DFT results

| Formula | Case | Theory | Remark | Result |
|---|---|---|---|---|
| BuSH adsorbed on dried amorphous SiO2, with strained, exposed Si and 1.4 free OH per nm² | coverage 0.69 per nm², intact | r2SCAN+rVV10 | one small patch, and a learned potential made the glass; the surface is metastable, as it has a lower form | shortest S-Si bond length between adsorbate and surface 2.34 Å |
| EtSH adsorbed on bare β-Si3N4(0001) | molecular adsorption, coverage 0.67 nm⁻² | r2SCAN+rVV10 | the surface is metastable, as it has a lower form; at best metastable, as a reacted form is lower in r2SCAN+rVV10 | shortest S-Si bond length between adsorbate and surface 2.28 Å; largest change in S-C bond length on adsorption 0.021 Å; largest change in S-H bond length on adsorption 0.011 Å |